Simulation summary

monoclinic zirconia, complex formed by a Ge substitutional on Zr and a Ge substitutional on Zr, charge -1, spin 1/2, about C1 symmetry, nucleus: Zr with 7 O at 2.05 to 2.27 Å, 3.64 Å from the atom with the most spin
functional: HSE
remark: this charge is never the stable one
⁹¹Zr nuclear quadrupole coupling constant (NQCC): -20.3 MHz
EFG asymmetry (Vxx − Vyy)/Vzz: 0.61
net spin within the atom's Voronoi cell: 0.009 electrons
atomic s spin population ρs (PAW sphere): 0.002 electrons
local p-channel spin population (PAW-sphere projection): 0.001 electrons
atomic d spin population ρd (PAW sphere): 0.007 electrons